Compound & Symmetry & System & Functional & Remark & Result \\
\hline
trigonal Ge3SeTe2 & P3m1, no. 156 & - & PET-MAD-S 1.6 (machine-learned potential) & - & enthalpy of formation -0.07 eV atom⁻¹ \\
triclinic Ga3Al2BAs6 & P1, no. 1 & substitutional Zn on the Al site (Zn_Al) (site 1 of 2), 1 in 4 & DFT (LDA) & doubtful: it includes the strain energy of another functional's geometry & ΔE_sub 1.04 eV \\
trigonal Na3ScBr6 & P-31c, no. 163 & - & DFT-HSE06 & - & calculated band gap Eg 4.91 eV \\
4H-niobium diselenide & P-6m2, no. 187 & substitutional W on the Nb site (W_Nb) (site 3 of 3), 1 in 12 & optPBE-vdW & - & ΔE_sub 1.11 eV \\
tetragonal TaPt2 & I4/mmm, no. 139 & (110) slab, 7.2 Å film & AM05 & - & work function 4.59 eV \\
rhombohedral TiNiAl5 & R3m, no. 160 & substitutional Cd on the Al site (Cd_Al) (site 5 of 5), 1 in 20 & DFT-r2SCAN & - & ΔE_sub 0.92 eV \\
orthorhombic La3Pd & Cmcm, no. 63 & (110) slab, 3.7 Å film & DFT-HSE06 & doubtful: it includes the strain energy of another functional's geometry & surface energy γ 0.86 J m-2 \\
LaAgAl4Ge2 & R-3m & - & HISS & - & calculated band gap Eg 0.00 eV \\
CoPtNi2 & P4/mmm & - & DFT-HSE06 & doubtful: the cell isn't fully relaxed & average DOS within approximately ±0.4 eV of the Fermi level 0.279 states/eV per atom; spin polarisation in the vicinity of the Fermi level -36.96 %; arithmetic mean of the Voigt and Reuss shear moduli 81.28 GPa; aggregate Young's modulus Y (VRH) 211.2 GPa; elastic modulus C11 253.4 GPa; elastic modulus C12 175.6 GPa \\
Te & Pm-3m & (001) surface, 13.0 Å film & mBEEF & - & average DOS within approximately ±0.2 eV of the Fermi level 0.524 states/eV per atom \\
tetragonal ScNbSi & P4/nmm, no. 129 & - & DFT-PBEsol & - & average DOS within approximately ±0.4 eV of the Fermi level 0.786 states/eV per atom; elastic modulus C11 118.8 GPa; elastic modulus C12 167.1 GPa; elastic modulus C13 73.79 GPa; elastic modulus C33 253.9 GPa; elastic modulus C44 67.55 GPa \\
MgYAuAg & - & (110) slab, about 7 Å thick, with Cu for the outermost Ag & DFT (LDA) & - & average DOS within approximately ±0.2 eV of the Fermi level 0.549 states/eV per atom \\
tetragonal LaRuFeP2 & I-4m2, no. 119 & - & DFT-PBEsol & - & calculated band gap Eg 0.00 eV \\
rhombohedral Sc3MnS6 & R3, no. 146 & substitutional Ti on the Sc site (Ti_Sc) (site 1 of 3), 1 in 9 & MACE-MPA-0 (machine-learned potential) & - & ΔE_sub 1.10 eV \\
tetragonal Sc4TiN4 & I4/m, no. 87 & (100) slab, 13.9 Å film & DFT-r2SCAN & - & work function 2.33 eV \\
tetragonal MgHoSn & I4/mmm, no. 139 & (100) slab, 4.4 Å film & DFT-PBEsol & - & magnetic moment per atom 1.17 μ_B/atom \\
CaLa2CrO6 & R-3 & W substituting for Cr, 1 in 4 & DFT-r2SCAN & - & cell length a 5.843 Å; c-axis lattice parameter 13.73 Å; average bond length at the dopant site (6 nearest neighbors) 1.917 Å; per-atom volume change ΔV/V0 3.109 % \\
rhombohedral CaCuZnAl & R3m, no. 160 & (11-20) slab, 6.4 Å film & DFT-r2SCAN & - & mean nearest-neighbour (NN) spacing 2.584 Å; slab thickness d between the centres of the outermost atoms 4.483 Å; min. internuclear distance 2.421 Å \\
tetragonal Mg4In2N & I41/amd, no. 141 & - & optB88-vdW & - & average DOS within approximately ±0.4 eV of the Fermi level 0.174 states/eV per atom \\
tetragonal Fe8Co7Ni & I4/mmm, no. 139 & neutral Co vacancy (V_Co) (site 2 of 4), 32-atom cell & DFT-r2SCAN & - & average nearest-neighbor outward relaxation at the defect site -0.079 Å; displacement d_max of the most displaced host atom 0.087 Å \\
Ta3MoGa2C2 & P3m1 & (11-20) surface, 6.2 Å film & vdW-DF3-opt1 & - & average DOS within approximately ±0.2 eV of the Fermi level 0.611 states/eV per atom \\
tetragonal CaNbRh2 & P4/mmm, no. 123 & (110) slab, 8.9 Å film & DFT-HSE06 & - & calculated band gap Eg 0.00 eV \\
hexagonal Nb4Co3 & P6/mmm, no. 191 & - & HISS & - & average DOS within approximately ±0.4 eV of the Fermi level 0.554 states/eV per atom \\
rhombohedral Ru2CoNi & R-3m, no. 166 & (11-20) slab, 5.2 Å film & DFT-r2SCAN & doubtful & work function 4.41 eV \\